{"compound": "tetragonal Ti2Ni2Pt2ZnAl", "space_group": "P-4m2", "method": "r2SCAN", "field gradient Vzz (Ni) [×10²¹ V/m²]": -0.66, "field gradient's asymmetry (Ni)": 0.82, "quadrupole coupling size (Ni) [MHz]": 2.58, "highest NQR line (Ni) [MHz]": 1.42, "field gradient Vzz (Zn) [×10²¹ V/m²]": 0.05, "field gradient's asymmetry (Zn)": 0.00}
{"compound": "rhombohedral YHf3Al8", "space_group": "R3m", "method": "r2SCAN", "mean Bader charge (Y) [e]": 1.36, "mean Bader charge (Hf) [e]": 0.87, "mean Bader charge (Al) [e]": -0.50}